First-principles data

Crystal	Space group	Case	Theory	Remark	Result	experimental value
rhombohedral VIn3O6	#148	-	r2SCAN+DMFT at 600 K with no U on the anions	as a metal, which may be false	DMFT optical spectral weight below 0.5 eV relative to band theory 8 %; DMFT luminous transmittance of a 10 nm thick metallic film 88 %; α_sol (flat metal surface, DMFT) 84 %; α_DMFT(λ = 633 nm) 3.0 per μm; reflectance at a wavelength of 633 nm from dynamical mean-field theory 16 %; paramagnetic band gap in the DMFT optical calculation 0.0 eV	-
Cs6Hg4Cd	P63mc	-	r2SCAN+rVV10	-	bulk modulus 8 GPa	-
orthorhombic Cs3O4	#43	-	r2SCAN+rVV10	-	mass density 4.66 g/cm3; formation energy with respect to competing phases 2 meV per atom; atomization energy per atom 3.08 eV atom⁻¹	-
trigonal Tm2O2S	#164	-	HSE	4f moments left out	net magnetic moment μ 0.00 Bohr magnetons per atom	-
tetragonal CuZr2Sb3	#115	-	GGA-PBEsol	-	shear elastic modulus 51 GPa; modulus of elasticity 130 GPa	-
arsenopyrite-type RuSbTe	-	-	r²SCAN	-	E_form -0.36 eV atom⁻¹	-
Fe2Sc2Te5	Cmc21	-	r²SCAN	-	E_form -0.66 eV atom⁻¹	-
hexagonal InSc2O	#194	(10-10) surface	r²SCAN	-	WF 3.42 eV	-
AgCuHgGeSe4	I-4	-	r2SCAN+rVV10	-	shear elastic modulus 17 GPa; modulus of elasticity 47 GPa	-
freieslebenite (PbAgSbS3)	-	-	r2SCAN+rVV10	-	computed smallest direct band-gap energy E_g,dir 1.34 eV	band gap = 1.5 eV (freieslebenite)
Zr4Cd2O	C2/m	-	r²SCAN	-	cell volume per atom 19.4 Å^3/atom	-
monoclinic Mg2Na3SbO6	#12	(131) surface	r2SCAN+rVV10	-	surface energy σ 1.10 J m⁻²	-
orthorhombic RhNbGe	#62	(112) surface	r²SCAN	-	surface energy σ 2.02 J m⁻²	-
YAP (AlYO3)	-	-	PBE0	-	computed smallest direct band-gap energy E_g,dir 8.22 eV; computed band gap in the presence of spin-orbit coupling 8.18 eV; mass density 5.37 g/cm3; formation energy with respect to competing phases 6 meV per atom	density = 5.35 g/cm³ (orthorhombic perovskite)
Ca4YO(BO3)3	Cm	-	HSE	-	computed smallest direct band-gap energy E_g,dir 6.33 eV	-
Pt13Ag3	P-6m2	-	r²SCAN	-	cell volume per atom 15.6 Å^3/atom	-
orthorhombic Ag4BaTe3	#63	-	r2SCAN+rVV10	-	mass density 6.93 g/cm3; formation energy with respect to competing phases 92 meV per atom; atomization energy per atom 3.31 eV atom⁻¹	-
orthorhombic Al2ZnMg	#63	-	Meep, on r2SCAN	-	WGP extinction ratio at 365 nm 30.7 dB; wire-grid polarizer transmittance at 365 nm 82 %	-
tetragonal CuSmSb2	#129	(111) surface	r²SCAN	-	surface energy σ 0.80 J m⁻²	-
tetragonal SnMg2GeP4	#82	-	DD-r2SCANH with spin-orbit coupling	-	computed band-gap energy 2.45 eV	-
monoclinic Cd2Si2AsP3	#5	-	r²SCAN	-	shear elastic modulus 40 GPa; modulus of elasticity 104 GPa	-
orthorhombic Ga2PbO5	#63	-	r2SCANh	-	cell volume per atom 12.3 Å^3/atom	-
U2V2O11	P21/c	(110) surface	r²SCAN	may be polar	surface energy σ 0.44 J m⁻²	-
BaBS3	P1	-	HSE	-	computed smallest direct band-gap energy E_g,dir 2.54 eV	-